First-principles data

Q: What does DFT (LDA) give for RuIrO4 (space group I41md) (remark: doubtful: it includes the strain energy of another functional's geometry)?
A: The formation energy from the elements is -1.3 eV atom⁻¹.

Q: What does OFR2 give for YZnSn2 (space group P4/nmm) (remark: doubtful: it includes the strain energy of another functional's geometry)?
A: The formation energy from the elements is -0.5 eV atom⁻¹.

Q: What does DFT-HSE06 give for IrSr<sub>6</sub>Ba<sub>8</sub> (space group R-3) (remark: doubtful: it includes the strain energy of another functional's geometry)?
A: The formation energy from the elements is -0.1 eV atom⁻¹.

Task: estimate the DFT-r2SCAN result for Cu<sub>2</sub>Ni<sub>7</sub> (space group P-31m) (remark: doubtful).
Answer: formation energy from the elements 0.0 eV atom⁻¹

Q: What does DFT-HSE06 give for Nb<sub>7</sub>Ta (space group I4/mmm) (remark: doubtful: it includes the strain energy of another functional's geometry)?
A: The formation energy from the elements is 0.0 eV atom⁻¹.

Task: estimate the DFT (LDA) result for Sr<sub>5</sub>SSe<sub>4</sub> (space group I4/mmm) (remark: doubtful: it includes the strain energy of another functional's geometry).
Answer: formation energy from the elements -2.1 eV atom⁻¹

Task: estimate the DFT-r2SCAN result for SnMgYb (space group P-62m) (remark: doubtful).
Answer: formation energy from the elements -0.6 eV atom⁻¹

Q: What does N12 give for Zr<sub>4</sub>BTe<sub>4</sub> (space group C2/m) (remark: doubtful: it includes the strain energy of another functional's geometry)?
A: The formation energy from the elements is -0.9 eV atom⁻¹.

Experimentally, Ga2S3 (Cc) has a formation enthalpy of -516.3 kJ/mol (298 K).
Q: What does TPSS give for monoclinic gallium sesquisulfide (space group Cc)?
A: The formation energy from the elements is -0.7 eV atom⁻¹.

Q: What does MACE-MPA-0 (machine-learned potential) give for Ti5Cu2Ni (space group I4/mmm)?
A: The formation energy from the elements is -0.1 eV atom⁻¹.

Task: estimate the DFT-HSE06 result for Sc<sub>2</sub>SbBi (space group Pbcm) (remark: doubtful: it includes the strain energy of another functional's geometry).
Answer: formation energy from the elements -1.0 eV atom⁻¹

Q: What does AM05 give for Zn<sub>3</sub>SSe<sub>2</sub> (space group Cc) (remark: doubtful: it includes the strain energy of another functional's geometry)?
A: The formation energy from the elements is -0.7 eV atom⁻¹.

Q: What does DFT-r2SCAN give for Al<sub>2</sub>ScInO<sub>6</sub> (space group Cm)?
A: The formation energy from the elements is -3.0 eV atom⁻¹.

Task: estimate the DFT-HSE06 result for Ni<sub>4</sub>Ti (space group I4/m) (remark: doubtful: it includes the strain energy of another functional's geometry).
Answer: formation energy from the elements -0.2 eV atom⁻¹

Task: estimate the DFT-r2SCAN result for BaRu2O6 (space group P-31m).
Answer: formation energy from the elements -1.6 eV atom⁻¹

Task: estimate the PET-OMat-S (machine-learned potential) result for Mo<sub>4</sub>W<sub>4</sub>Nb<sub>3</sub> (space group C2/m).
Answer: formation energy from the elements -0.1 eV atom⁻¹